{"compound": "PtCuAl4", "space_group": "R-3m, rhombohedral", "method": "PET-MAD-S 1.6 (machine-learned potential)", "formation enthalpy [eV/atom]": -0.6}